DFT results

According to DFT-PBEsol, cadmium at the titanium position in Ba$_3$Ti$_2$O$_6$ [I4/mmm] (substitution level 1/6) (remark: doubtful: it relaxed to a cell whose proportions differ from the given one's by over 8%) has a mean density of states in a window of roughly ±0.4 eV centred on E$_F$ of 0.253 states/eV per atom.

At the DFT-HSE06 level, aluminum at the titanium position in Ti$_3$Se$_4$ [P6$_3$/m] (substitution level 1/12) shows a mean density of states in a window of roughly ±0.4 eV centred on E$_F$ of 0.382 states/eV per atom.

At the WC level, a neutral Co-on-Hf antisite in HfCo2 [Fd-3m] (24-atom cell) shows a mean density of states in a window of roughly ±0.4 eV centred on E$_F$ of 1.347 states/eV per atom, a spin polarization P close to the Fermi level of -33.46 %, a net spin magnetic moment per cell of 11 Bohr magnetons and a largest on-site spin moment of 1.113 Bohr magnetons.

At the r²SCAN+SOC level, a neutral tin-on-indium antisite in Ni$_3$InSnSe$_2$ [R$\bar{3}$m] (supercell of 28 atoms) shows a mean density of states in a window of roughly ±0.4 eV centred on E$_F$ of 0.505 states/eV per atom.

At the DFT (LDA) level, a neutral Ti vacancy (next to 3 N) in Ti3GaCN [P-3m1] (48-atom cell) shows a mean density of states in a window of roughly ±0.4 eV centred on E$_F$ of 0.384 states/eV per atom.

At the BEEF-vdW level, cadmium at the germanium position in orthorhombic copper germanium selenide (substitution level 1/5) shows a mean density of states in a window of roughly ±0.4 eV centred on E$_F$ of 0.325 states/eV per atom.

According to DFT-r2SCAN, TaS5 [P21/m] has a mean density of states in a window of roughly ±0.4 eV centred on E$_F$ of 0.260 states/eV per atom.

According to DFT-HSE06, a neutral bismuth-on-indium antisite (site 2 of 3) in In$_5$Sn$_2$Bi$_4$ [P2/m] (supercell of 33 atoms) has a mean density of states in a window of roughly ±0.4 eV centred on E$_F$ of 0.435 states/eV per atom.

According to DFT-HSE06, a neutral tungsten self-interstitial in NbW$_3$Se$_5$Te$_3$ [P3m1] (supercell of 36 atoms) has a mean density of states in a window of roughly ±0.4 eV centred on E$_F$ of 0.121 states/eV per atom.

According to optPBE-vdW, a neutral gallium vacancy in Zr$_4$IrGa [P4/mcc] (supercell of 24 atoms) has a mean density of states in a window of roughly ±0.4 eV centred on E$_F$ of 1.251 states/eV per atom.

At the HSE12s level, a neutral gallium vacancy (site 2 of 3) in Zr$_4$PtGa$_3$ [Pmm2] (supercell of 32 atoms) shows a mean density of states in a window of roughly ±0.4 eV centred on E$_F$ of 0.596 states/eV per atom.

At the vdW-DF3-opt1 level, a neutral silicon vacancy (site 4 of 6) in Si$_6$GeSn$_5$ [Cm] (supercell of 36 atoms) shows a mean density of states in a window of roughly ±0.4 eV centred on E$_F$ of 0.217 states/eV per atom.

According to DFT-PBEsol, Mn substituting for Ni in NiGa5 [I4/mcm] (1 in 4) (remark: doubtful) has a mean density of states in a window of roughly ±0.4 eV centred on E$_F$ of 0.408 states/eV per atom.

At the HSEsol level, gallium at the silicon position (9-fold site) in Zr$_5$Si$_3$ [Fmmm] (substitution level 1/12) shows a mean density of states in a window of roughly ±0.4 eV centred on E$_F$ of 0.688 states/eV per atom.

At the r²SCAN+SOC level, indium at the palladium position (site 1 of 2) in D022 TaPd$_3$ (substitution level 1/27) shows a mean density of states in a window of roughly ±0.4 eV centred on E$_F$ of 0.381 states/eV per atom.

According to r²SCAN+D3(BJ)-ATM, germanium at the arsenic position (next to 1 Al and 3 Ga) in Ga$_2$Al$_2$N$_3$As [P1] (substitution level 1/4) has a mean density of states in a window of roughly ±0.4 eV centred on E$_F$ of 0.044 states/eV per atom.

At the OFR2 level, Mn$_2$Co$_4$PbSb [P4/mmm] shows a mean density of states in a window of roughly ±0.4 eV centred on E$_F$ of 0.338 states/eV per atom, a spin polarization P close to the Fermi level of 64.20 % and a largest on-site spin moment of 3.506 Bohr magnetons.

At the optB88-vdW level, a neutral germanium vacancy (next to 4 Ge) in Ge$_7$C [P$\bar{4}$3m] (supercell of 32 atoms) shows a mean density of states in a window of roughly ±0.4 eV centred on E$_F$ of 0.263 states/eV per atom.

According to BEEF-vdW, a neutral scandium self-interstitial in discandium carbide (Sc$_2$C) [R$\bar{3}$m] (supercell of 36 atoms) has a mean density of states in a window of roughly ±0.4 eV centred on E$_F$ of 0.732 states/eV per atom.

According to r²SCAN+SOC, BaIr8P4 [P-1] has a mean density of states in a window of roughly ±0.4 eV centred on E$_F$ of 0.393 states/eV per atom.

At the rev-vdW-DF2 level, magnesium at the molybdenum position in A15 Mo$_3$Sn [Pm$\bar{3}$n] (substitution level 1/24) shows a mean density of states in a window of roughly ±0.4 eV centred on E$_F$ of 0.567 states/eV per atom.

According to r²SCAN+SOC, Mg$_4$ScSe$_5$ [I4/mmm] has a mean density of states in a window of roughly ±0.4 eV centred on E$_F$ of 0.229 states/eV per atom.

At the BEEF-vdW level, scandium at the hafnium position (next to 3 Al, 12 Mn and 1 Nb) in Hf$_2$NbMn$_8$Al [P3m1] (substitution level 1/6) shows a mean density of states in a window of roughly ±0.4 eV centred on E$_F$ of 1.220 states/eV per atom, a spin polarization P close to the Fermi level of 5.74 % and a largest on-site spin moment of 0.932 Bohr magnetons.

At the vdW-DF3-opt2 level, Mg$_6$Pt$_5$Ag [P2/m] shows a mean density of states in a window of roughly ±0.4 eV centred on E$_F$ of 0.254 states/eV per atom.